aqueous complexation reaction [Mo(H2O)6]³⁺ + C2H4NO2⁻ = [Mo(C2H4NO2)(H2O)4]²⁺ + 2 H2O, ligand, in any protonation state: glycinate by PBE0-D3(BJ)/SMD//B3LYP-D4 with 12 explicit outer waters (remark: the same calculation in ωB97M-V/SMD missed its lab check; the method's mean absolute error on like measurements is 3.3 log units) → log₁₀ K_bind (25 °C) 10.4